formula, space group, case, experiment, theory, result
(010)-oriented AgS surface, C2/c, 4.2 Å slab, -, PW91, surface energy 0.7 J/m^2
Al2Fe6C, P4/mmm, -, -, r2SCAN, density of states within about 0.4 eV of the Fermi energy 0.655 states/eV per atom; spin polarization ratio near the Fermi energy -32.96 %; maximum local spin moment 2.683 μB
Bi6Te5Se, P3m1, "neutral N interstitial, 36-atom cell, from the pure elements", -, LDA, defect formation energy 2.3 eV
(100)-oriented rutile IrO2 surface, -, 4.5 Å slab, -, SevenNet-0 (machine-learned potential), surface energy 1.0 J/m^2
Al2Hf4CN, P-3m1, "neutral C-on-N antisite defect, 32-atom supercell, elemental reference states", -, PBE, defect formation energy 1.2 eV
Ga2ScN3, P3m1, -, -, HSEsol, calculated largest gap near EF 3.534 eV; calculated gap between the highest occupied and lowest unoccupied levels 3.534 eV
Zn3HgMg2S6, P3m1, "Li-on-Zn substitution (site 2 of 3), 1-in-9 replacement", -, PBEsol, unit cell dimension a 3.904 Å; cell length c 19.35 Å; avg. dopant–NN distance (4 neighbors) 2.410 Å; ΔV/V (per-atom volumes) -0.078 %
(001)-oriented KF surface, Fm-3m, 13.5 Å slab, -, PBE0@PBE, electron affinity 0.4 eV
Nb2TaCN2, P-6m2, "neutral Nb-site vacancy, (0001) biaxial strain ε = +1.5% (indexed on the ordered crystal's axes), 24 atoms per cell", -, PBEsol, average outward relaxation of the first-neighbor shell around the defect 0.126 Å; largest host-atom relaxation distance 0.149 Å
(001)-oriented rock-salt HfN surface, -, 13.5 Å slab, HfN (Fm-3m): work function 3.7 eV, LDA, electron work function 2.6 eV
(10-11)-oriented CuNi2Co2 surface, R-3m, 8.5 Å slab, -, LDA, total magnetic moment per atom 0.9 Bohr magnetons per atom
CuMgO2, Pmn21, -, -, PBEsol, total magnetic moment per atom 0.2 Bohr magnetons per atom